First-principles data

Task: estimate the r2SCAN+rVV10 with HSE06 band edges result for a film of cubic Cu3TaTe4(100) on orthorhombic Na3AgO2(110).
Answer: valence-band edge of Cu3TaTe4 above that of Na3AgO2 -0.38 eV and conduction-band edge of Cu3TaTe4 above that of Na3AgO2 -1.04 eV

Task: estimate the r2SCAN+rVV10 with HSE06 band edges result for C2/m Ga4GeO8(001) on P41212 TeO2(100).
Answer: valence-band edge of Ga4GeO8 above that of TeO2 -2.81 eV and conduction-band edge of Ga4GeO8 above that of TeO2 -2.68 eV

Q: What does r2SCAN+rVV10 with HSE06 band edges give for a film of cubic Rb2O(100) on monoclinic ScTaO4(11-1)?
A: The valence-band edge of Rb2O above that of ScTaO4 is 4.73 eV and the conduction-band edge of Rb2O above that of ScTaO4 is 1.69 eV.

Q: What does r2SCAN+rVV10 with HSE06 band edges give for a film of tetragonal ZnSb2O6(101) on orthorhombic TlI(010)?
A: The valence-band edge of ZnSb2O6 above that of TlI is -2.89 eV.

Task: estimate the r2SCAN+rVV10 with HSE06 band edges result for a film of cubic RaF2(111) on tetragonal CaO2(001).
Answer: valence-band edge of RaF2 above that of CaO2 -1.70 eV and conduction-band edge of RaF2 above that of CaO2 0.99 eV

Task: estimate the r2SCAN+rVV10 with dielectric-dependent hybrid r2SCAN band edges result for a film of tetragonal CuAlS2(103) on tetragonal CuBSe2(103) (remark: not checked against measurements).
Answer: valence-band edge of CuAlS2 above that of CuBSe2 -1.04 eV and conduction-band edge of CuAlS2 above that of CuBSe2 0.03 eV

Task: estimate the r2SCAN+rVV10 with HSE06 band edges result for a film of cubic K2SiF6(110) on cubic La2Hf2O7(110).
Answer: valence-band edge of K2SiF6 above that of La2Hf2O7 -3.66 eV and conduction-band edge of K2SiF6 above that of La2Hf2O7 0.64 eV

Task: estimate the r2SCAN+rVV10 with dielectric-dependent hybrid r2SCAN band edges result for a film of cubic CdSe(110) on tetragonal CdZnTe2(100) [zincblende (110)], fit 2 (remark: not checked against measurements).
Answer: valence-band edge of CdSe above that of CdZnTe2 -0.94 eV and conduction-band edge of CdSe above that of CdZnTe2 -0.99 eV